Simulation summary

According to DFT (r2SCAN), Pb2SiS4 (space group P21/m) has a mean electron mass of 0.39 electron masses.
At the DFT (r2SCAN) level, Ga3Al4P6As (space group R3m, No. 160) shows an energy of formation of -0.64 eV per atom.
At the DFT (r2SCAN) level, CaAg2O4 (space group I41/a) shows a volume of 12.7 Å³ per atom.
At the rVV10 level, GeBi2Sb2Te7 (space group P-3m1, No. 164) (remark: doubtful: the gap is so narrow that the bands may be inverted) shows a mean electron mass of 0.10 electron masses.
At the DSH level, Rb4HfS4 (space group I-42m) (at 4 GPa) shows a calculated band gap of 5.14 eV.
At the rMS-RPBEl level, Sr3PtAl2InSn2 (space group Amm2, No. 38) shows a density of states within about 0.2 eV of the Fermi level of 0.404 states/eV per atom.
According to hybrid DFT (HSE06), tetragonal CsPbBr3 (-1% uniaxial strain along [100]) has a calculated band gap of 2.51 eV.
According to DFT (r2SCAN), ordered In0.6Ga0.4As0.2Sb0.8 (space group R3m, No. 160) (+1% biaxial strain in the (0001) plane) has a strain normal to the (0001) plane of -0.522 %.
At the AM05 level, Ba2VO3H (space group Immm, No. 71) (at 12 GPa) shows a net moment of 0.00 μB per atom.
At the MACE-MPA-0 (machine-learned potential) level, Co3Ni2Si5 (space group C2/m, No. 12) shows a lowest optical phonon at the zone centre (negative if imaginary) of 76.03 cm⁻¹.
According to PET-MAD-S 1.6 (machine-learned potential), Nb5Sb (space group Cmmm, No. 65) has a lowest optical phonon at the zone centre (negative if imaginary) of 89.09 cm⁻¹.
According to optPBE-vdW, Na2PtS2 (space group Immm, No. 71) (+1.6% uniaxial strain along [010]) has a volume of 20.5 Å³ per atom.
At the MACE-MPA-0 (machine-learned potential) level, MgSi2O5 (space group Cmcm, No. 63) shows an energy of formation of -2.73 eV per atom.
According to DD-RSH-CAM, Rb4NaLiB2P4 (space group Cm) (on the lattice of K4NaLiB2P4) has an onset of strong absorption (10 per μm) of 3.519 eV, a reflectance at 589 nm of 15.34 %, a refractive index at 589 nm of 2.287, an extinction coefficient at 589 nm of 0.000, a refractive index at 193 nm of 1.972 and an extinction coefficient at 193 nm of 1.070.
At the PET-MAD-S 1.6 (machine-learned potential) level, AuSnSb (space group P213, No. 198) shows a shear modulus (Hill average) of 25.93 GPa, a Young's modulus (Hill average) of 70.66 GPa, an elastic constant C11 of 123.3 GPa, an elastic constant C12 of 66.97 GPa, an elastic constant C44 of 24.52 GPa and a Poisson's ratio (Hill average) of 0.363.
At the DFT (LDA) level, V2NbB4 (space group Immm) (on the lattice of Zr2NbB4) shows a calculated band gap of 0.00 eV.
At the DFT (PBEsol) level, KAlTe2 (space group Immm, No. 71) shows an energy of formation of -0.68 eV per atom.
According to PET-OMat-S (machine-learned potential), CdSiO3 (space group R-3) has a bulk modulus of 163 GPa.
At the hybrid DFT (HSE06) level, Os2PO5 (space group I41/amd) shows a calculated band gap of 0.00 eV.
According to DFT (PBEsol), ordered Cd0.75Mg0.25Se (space group R3m, No. 160) has a bulk modulus of 51 GPa.
According to DFT (LDA), BaO4 (space group P2/m, No. 10) has a volume of 14.2 Å³ per atom.
According to MACE-MPA-0 (machine-learned potential), FePt3Ni12 (space group P4/mmm, No. 123) has a volume of 12.0 Å³ per atom.
At the DFT (r2SCAN) level, Cs2CuAsCl6 (space group Fm-3m, No. 225) shows a volume of 26.1 Å³ per atom.
According to hybrid DFT (HSE06), NaTbO2 (space group Imma) has a largest spin moment on one atom of 5.889 μB.